We ran r2SCAN on HSE06 geometries on the Nb_Hf–Sc_Hf center in monoclinic hafnium dioxide (space group No. 14) (charge -1, spin 1/2, about C1 symmetry, nucleus: Hf with 7 O at 2.02 to 2.26 Å, 3.39 Å from the atom with the most spin) (remark: hardly checked against measurements for such a metal; the isotropic part lacks core polarization) and found that its ¹⁷⁷Hf Fermi contact hyperfine interaction is 25.3 MHz and its axial part (A∥ − A_iso)/2 of the ¹⁷⁷Hf hyperfine tensor is 0.41 MHz.

When the F_O–Si_Hf center in zircon-type hafnium orthosilicate (charge +2, spin 1/2, about C1 symmetry, nucleus: Hf with 8 O at 2.05 to 2.56 Å, 2.15 Å from the atom with the most spin) is calculated with PBEsol on HSE06 geometries (remark: the isotropic part lacks core polarization), the ¹⁷⁷Hf Fermi contact hyperfine interaction is -11.1 MHz and the axial part (A∥ − A_iso)/2 of the ¹⁷⁷Hf hyperfine tensor is 0.23 MHz.